With GGA-PBE, we obtain for NbSnBa2O6 (#123) a crystallographic density Dx of 6.256 g/cc, an average nearest-neighbor distance of 2.221 Å, a unit cell dimension a of 6.069 Å, a lattice constant c of 4.196 Å and an avg. NN distance at the Nb site (6 neighbors) of 2.020 Å.
Calculations on Sn2CdSe2Te (#44) with GGA-PBEsol yield a crystallographic density Dx of 6.597 g/cc, an average nearest-neighbor distance of 2.885 Å, a unit cell dimension a of 4.223 Å, a b-axis length of 6.069 Å, a lattice constant c of 12.48 Å and an avg. NN distance at the Sn site (6 neighbors) of 3.014 Å.